At the r²SCAN level, a potassium-on-silicon substitution (KSi) in TiSi2 (No. 63) (the lowest of the inequivalent sites, rich limits set by the pure elements or spontaneous vacancies, ignoring other compounds) (remark: not checked against measurements) shows a defect formation energy of dissolved K, Ti-rich chemical potentials, bulk K reference of 4.76 eV and a defect formation energy of dissolved K, Si-rich chemical potentials, bulk K reference of 5.47 eV.
At the optB88-vdW on rev-vdW-DF2 geometries level, an ordered monolayer of the carboxylic acid C3H6O2 (R-COOH → RCOO* + ½ H2, R = ethyl) on adsorbate-free Ir(111) surface (5.24 molecules per nm², 1 per cell) (remark: not checked against measurements; noisy by about 0.05 eV) shows a work function of the unfunctionalized surface of 5.77 eV.
At the r2SCAN+rVV10//rev-vdW-DF2 level, the dissociation step *C2H5 → *CH3 + *CH2 on the (110) facet of RuAl terminated by both Al and Ru (remark: the same calculation in rev-vdW-DF2 missed its lab check; the slab's lower magnetic state isn't used) shows an activation energy (Ea) relative to the adsorbed reactant state of 1.22 eV.
At the r²SCAN level, interstitial platinum diffusion in MgO (No. 225) (path: the lowest for long-range travel, charge 0) (remark: not checked against measurements) shows a migration energy Em at ΔV/V0 = -1.5% (hydrostatic) of 0.916 eV, a migration energy Em at ΔV/V0 = +1.5% (hydrostatic) of 0.904 eV, a lowest migration barrier over all orientations under -2% biaxial strain in the (001) plane of 0.875 eV, a lowest migration barrier over all orientations under +2% biaxial strain in the (001) plane of 1.051 eV, a migration energy at -1% strain under uniaxial stress along [110], most favorable orientation of 0.872 eV and a migration energy at +1% strain under uniaxial stress along [110], most favorable orientation of 1.007 eV.
According to RPBE//rev-vdW-DF2, SiH4* decomposition to SiH3* + H* over Co/Si-terminated CoSi(100) with 13.7 atoms/nm² of predeposited silicon (1.17 nm² cell) (remark: it binds differently on the clean surface; the clean surface's value is doubtful) has a ΔETS relative to the clean surface (gas-phase reference for both) of 1.43 eV.
According to r²SCAN, an O atom (bonded to 2 Ga; 3.50 Å from the defect) at an O vacancy (charge 0; the missing O was bonded to 2 Ga and 1 Zn; nearest metals Ga at 1.2 Å, Ga at 1.5 Å, Zn at 2.7 Å, Ga at 3.5 Å and Zn at 3.6 Å) in gallium zinc oxide (amorphous, 2 Ga per 1 Zn) (remark: not checked against measurements; a learned potential made the glass; includes a lasting rearrangement of the glass; with the core hole its sign may differ) has an O 1s BE shift (initial state only) vs. mean O BE of the defect-free film of -0.76 eV and an O 1s BE shift (initial state only, same atom, defective minus pristine) of 0.01 eV.
According to BEEF-vdW on rescaled rev-vdW-DF2 geometries, S_Ta defect at a depth of 0.9 Å in N-terminated ε-TaN(10-11) (S relaxes off the site) (remark: the same calculation in rev-vdW-DF2 missed its lab check on pure metals; metastable, as the impurity lies over 1 eV lower away from the site) has a substitution energy of S for Ta (S referenced to gas-phase H2S minus H2, Ta to solid Ta) of 2.01 eV and a segregation energy ΔE_seg referenced to a like site 3.3 Å beneath the surface (negative values favour this site) of -3.12 eV.
According to GGA-PBEsol, tin at the Σ7 (321)[-111] symmetric tilt grain boundary in fcc rhodium (one solute atom per 0.81 nm²) (remark: only its sign in r2SCAN was checked against measurements) has a Rice-Wang embrittlement energy per solute atom, signed negative for embrittlers and positive for cohesion enhancers, solute not redistributed after cleavage of -1.34 eV.
According to RPBE-D3//r2SCAN+rVV10, GaEt3 adsorbed on Si(111), with one Cl on each top Si atom (coverage 0.87 per nm², intact) (remark: not checked against measurements) has an adsorption energy E_ads (negative = exothermic) of -0.48 eV.
According to rev-vdW-DF2, the band of the symmetric Si-C stretch of CH3 bonded to Si (one mode per cell) at the reacting site after the step O-H* + SiMe3(NMe2) → O-SiMe3* + HNMe2 on AlN(10-10) surface with each top-layer Al capped by one OH and each top-layer N by one H (0.9 nm² cell) (remark: the product may have lower forms) has a mean length of the bonds involved in the stretch of 1.879 Å.
According to GGA-PBEsol, Sn_5/β-Si3N4(10-10) with surface NH2 and NH densities of 4.5 and 4.5 nm⁻², respectively (lowest form found, unreacted with the surface) (remark: the same calculation in r2SCAN+rVV10 missed its lab check; the program warned about an electronic state) has an average energy per atom needed to remove all atoms of the cluster from the surface to vacuum as free atoms of 2.93 eV.
At the RPBE level, Ni2Al3 (P-3m1) (D513 structure, in shear on (11-20) along [0001], other stresses relaxed) (remark: the indices depend on the axes' setting, which may be turned 180° about c from the usual one) shows a shear force per unit deformed area at 1.4% shear strain of 1.19 GPa, a shear force per unit deformed area at 3.5% shear strain of 2.94 GPa, a shear force per unit deformed area at 7% shear strain of 5.70 GPa, a shear force per unit deformed area at 10.5% shear strain of 8.13 GPa, a shear force per unit deformed area at 14% shear strain of 10.1 GPa and a shear force per unit deformed area at 17.5% shear strain of 11.4 GPa.
At the LAK on r2SCAN geometries level, an O atom (bonded to 2 Ga and 1 Zn; 2.80 Å from the defect) (the lower in coupling of 2 such) at interstitial H (charge -1; as H on metal; nearest metals Zn at 1.6 Å, Ga at 1.8 Å, Ga at 2.7 Å, Ga at 2.8 Å and Ga at 2.8 Å) in gallium zinc oxide (amorphous, 5 Ga per 1 Zn) (remark: such values missed their lab check; a learned potential made the glass; usually not the lowest form at this charge) shows a nuclear quadrupole coupling constant C_Q of ¹⁷O of 4.33 MHz.
According to harmonic transition-state theory on r2SCAN+rVV10//rev-vdW-DF2, CH3O(ads) → HCHO(ads) + H(ads) on Al-terminated D023-ZrAl3(110) (remark: the same calculation in rev-vdW-DF2 missed its lab check on barriers) has a log10 kf(200 °C) in s⁻¹ of -7.7, a log10 kf(300 °C) in s⁻¹ of -4.2, a log10 kf(400 °C) in s⁻¹ of -1.7 and a log10 of the reverse rate constant in s⁻¹ at 300 °C, per site at unit coverages of 3.3.
According to transition-state theory on r2SCAN+rVV10, the reaction Ge-H* + ZrCl4 → Ge-Cl* + ZrHCl3 (ligand's swap with surface hydrogen) on Ge(100) (2×1) surface with two H per dimer, one on each dimer atom (1.28 nm² cell) (remark: not checked against measurements; the products lie above the transition state) has a log10(rate/s⁻¹) per free site from the gas at 1 Torr, 100 °C of -8.5, a log10(rate/s⁻¹) per free site from the gas at 1 Torr, 200 °C of -6.5, a log10(rate/s⁻¹) per free site from the gas at 1 Torr, 300 °C of -5.2, a log10(rate/s⁻¹) per free site from the gas at 1 Torr, 400 °C of -4.2, a log₁₀ of the first-order rate constant for reaction from the adsorbed state, in s⁻¹, at 100 °C of -4.0 and a log₁₀ of the first-order rate constant for reaction from the adsorbed state, in s⁻¹, at 200 °C of -0.5.
According to HSE06 ΔSCF, a Zn atom (bonded to 1 N at 1.90 Å and 3 O at 1.96 to 2.18 Å; bonded to the added N; 0.1 Å into the amorphous Al2O3 from the interface) at an O vacancy with 2 N in place of 2 O beside it (charge 0; 0.7 Å into the amorphous Al2O3 from the interface) in a stack of amorphous Al2O3/amorphous InGaZn4O7 heterostructure (remark: atoms' shifts narrowly missed their lab check; one small model of the interface; includes a wider rearrangement of the stack; atoms move off their sites) has an EB(Zn 2p, with defect) − EB(Zn 2p, same atom without defect) of 0.18 eV.
According to PBEsol on HSE06 geometries, a hydrogen–barium defect pair (H_i–Ba_Hf) in baddeleyite-type HfO2 (charge 0, spin 1/2, about C1 symmetry, nucleus: O with 3 Hf at 2.05 to 2.12 Å, 2.65 Å from the atom with the most spin) (remark: this charge is never the stable one) has an isotropic part of the ¹⁷O hyperfine tensor of -5.32 MHz, an axial component of the ¹⁷O hyperfine tensor, (A∥ − A_iso)/2 of -5.94 MHz, a ¹⁷O quadrupole coupling constant of -0.46 MHz and an atomic spin population (Voronoi partitioning) of 0.037 electrons.
At the r2SCAN+rVV10 level, zinc blende AlN with Li on 2.08% of the cation sites and Si on 4.17% of the cation sites (stress-free, one quasi-random Al45Si2LiN48 cell) shows a V/N_cation of 20.72 Å3.
At the rev-vdW-DF2 level, the band of the Si-O stretch of O bonded to Hf and Si (mixed with the Hf-O stretch of O bonded to Hf and Si; one mode per cell) at the reacting site after the step Hf-O-H* + Hf(NMe2)4 → Hf-O-Hf(NMe2)3* + HNMe2 (earlier: HfCl4 binds at O-H and loses Cl as HCl, then H2O replaces the grafted group's Cl with OH, releasing HCl (three times)) on α-cristobalite SiO2(101) with 4.9 single silanols per nm² (1.6 nm² cell) (remark: not checked against measurements; the product may have lower forms) shows an out-of-plane IR intensity per cell of 260 km/mol.
According to DD-r2SCAN, a silicon–aluminum defect pair (SiC–AlC) in C (No. 227) (in its lowest form at each charge) (remark: the pair may not be bound) has an ε(0/1−) − Ev of 3.32 eV, a pressure dependence of the (0/-1) level above EV, d(ET − EV)/dP of 11 meV/GPa and a linear pressure coefficient of E_CBM − ε(0/-1) of -6 meV/GPa.
At the r2SCAN ΔSCF on r2SCAN+rVV10 geometries level, a surface O atom (bonded to H and Ga, and to In of the adsorbate; donating an H bond to O; 1.5 Å below the adsorbate-free surface's top heavy atom) beside intact adsorbed In(NMe2)3 on amorphous InGaZnO4 with 6.9 OH groups/nm² (coverage 0.86 per nm²) (remark: its lab check passed, but had no case like this; one small patch, and a learned potential made the glass; the surface is metastable, as it has a lower form) shows an O 1s BE (vs. E_vac of the adsorbate-free surface, one-point calibration to experiment) of 536.15 eV, a XPS chemical shift of O 1s from the substrate component of 1.60 eV, an initial-state component of the O 1s binding energy shift with respect to the substrate line of 0.69 eV and a screening component of the substrate-referenced oxygen 1s binding-energy shift of 0.91 eV.
At the r²SCAN level, an In atom (bonded to 5 O; 3.84 Å from the defect) at an O vacancy (charge +2; the missing O was bonded to 1 In and 2 Ga; nearest metals Ga at 2.1 Å, Ga at 2.2 Å, In at 2.9 Å, In at 3.3 Å and Ga at 3.4 Å) in indium gallium oxide (amorphous, 1 In per 2 Ga) (remark: such values missed their lab check, which had only other elements; a learned potential made the glass) shows a ¹¹⁵In NQCC (C_Q) of 258 MHz and an electric field gradient asymmetry parameter of 0.10.
At the HSE06+D3(BJ)//r2SCAN+rVV10 level, the Nb_6 cluster on the clean wurtzite ZnO(10-10) surface (unreacted with the surface) (remark: the same calculation in r2SCAN+rVV10 missed its lab check; a larger cell may hold a lower, longer shape; rests on an intact structure that is metastable against reacting with the surface; the program warned about an electronic state; the flat form isn't level) shows a ΔE(upright or heaped − flat-lying) of 0.32 eV.
At the r²SCAN level, an In atom (with a share of the trapped electrons; neighbours O at 2.03, 2.15, 2.21, 2.34 and 2.48 Å; nearest metal In at 2.91 Å; 2.78 Å from the defect) at interstitial H (charge -1; as a hydroxyl; nearest metals In at 2.4 Å, In at 2.6 Å, In at 2.8 Å, In at 2.8 Å and In at 3.5 Å) in indium gallium oxide (amorphous, 3 In per 1 Ga) (remark: not checked against measurements; a learned potential made the glass; it may ionize in a larger cell; metals trap two of the electrons, and in HSE06 such forms are almost never as stable as charge +1; includes a lasting rearrangement of the glass; without the cell's charged background, about 0.2 eV higher per unit of positive charge; with the core hole its sign may differ) shows an In 1s BE shift (initial state only) vs. mean In BE of the defect-free film of 0.30 eV and an In 1s BE shift (initial state only, same atom, defective minus pristine) of -0.02 eV.
At the r2SCAN on r2SCAN+rVV10 geometries level, a surface Ti atom (bonded to 5 O, and to N of the adsorbate; 1.6 Å below the adsorbate-free surface's top heavy atom) beside intact adsorbed NH3 on OH-terminated anatase TiO2(001) (4.7 terminal OH nm⁻²) (coverage 0.78 per nm²) (remark: the real surface's full reconstruction is left out; at best metastable, as a reacted form is lower) shows an initial-state Bader charge of Ti (no core hole) of 2.31 e and a final-state partial charge on Ti from Bader analysis, including the charge of the core hole of 2.11 e.
At the LDA on r2SCAN+rVV10 geometries level, a vacuum-separated ZrO2 (-111) slab containing 6 cation layers and constructed from the monoclinic structure (space group P21/c) (with 2 H2O taken up on each face, doped with 2 La for Zr and 1 O vacancy per 44 Å² cell, dopants in the middle layers) (remark: not checked against measurements; sensitive to the arrangement of H) shows a size of the change in the vacuum-level discontinuity caused by doping of 0.29 eV.
According to HISS, a tin-on-arsenic substitution (SnAs) in cubic GaAs (net spin 1 μB at charge 0 and 0 μB at charge -1) (remark: from an extrapolated curve; such values missed their lab check) has a relaxation energy in charge state 0, from the equilibrium geometry of charge state -1 of 0.15 eV and a Huang–Rhys factor in charge state 0, starting from the geometry of charge state -1 of 8.6.
At the r²SCAN level, an O vacancy near the interface of amorphous La2O3 on amorphous SiO2 (0.5 Å into the amorphous La2O3 from interface 1, at a site bonded to 2 La + 1 Si, Fermi level at the VBM of amorphous La2O3, against O2 molecules) (remark: one site in one model; not converged with the cell's size; not checked against measurements) shows a ΔEf, charge state +1 of 4.08 eV.
According to transition-state theory on rev-vdW-DF2//r2SCAN+rVV10, the reaction N2H4 → NH2* + NH2* (dissociative adsorption) on clean (111) surface of Au (1.16 nm² cell) (remark: r2SCAN+rVV10 missed its lab check on barriers) has a log10(rate/s⁻¹) per free site from the gas at 1 Torr, 100 °C of -6.2, a log10(rate/s⁻¹) per free site from the gas at 1 Torr, 200 °C of -4.5, a log10(rate/s⁻¹) per free site from the gas at 1 Torr, 300 °C of -3.3, a log10(rate/s⁻¹) per free site from the gas at 1 Torr, 400 °C of -2.4, a log₁₀ of the first-order rate constant for reaction from the adsorbed state, in s⁻¹, at 100 °C of -4.7 and a log₁₀ of the first-order rate constant for reaction from the adsorbed state, in s⁻¹, at 200 °C of -1.1.
At the ωB97M-V//ωB97X-D3(BJ) level, the gas-phase oxidative addition Rh(EtCp)(CO) + CH3CH2I → Rh(C2H5)(EtCp)I(CO) (remark: this method missed its lab check on activation energies; backside and radical paths weren't searched) shows a H(TS) − H(separated reactants) at 298 K on the singlet (S = 0) surface of -11.5 kJ/mol.
According to r2SCAN+rVV10, the band of the symmetric C-H stretch of CH3 bonded to Zn (one mode per cell) at the reacting site after the step Zn(CH3)2(g) + H* → ZnCH3* + CH4(g) (at a surface P atom; with one H on each dimer) on H-covered In0.5Ga0.5P(001) (2×2) (1.3 nm² cell) (remark: not checked against measurements; the product may have lower forms) has an out-of-plane IR intensity per cell of 8.9 km/mol.
At the r2SCAN ΔSCF level, a Zn atom (neighbours O at 1.97, 1.98 and 2.12 Å; H at 1.63 Å; nearest metal Zn at 2.93 Å; 1.63 Å from the defect) at interstitial H (charge -1; as H on metal; nearest metals Zn at 1.6 Å, Zn at 1.7 Å, Zn at 2.8 Å, Zn at 3.1 Å and Zn at 3.2 Å) in amorphous In-Zn oxide (In:Zn = 1:3) (remark: not checked against measurements; a learned potential made the glass; usually not the lowest form at this charge; includes a lasting rearrangement of the glass; without the cell's charged background, about 0.2 eV higher per unit of positive charge) shows a Zn 2p binding energy relative to the average for zinc in the defect-free film of 0.34 eV.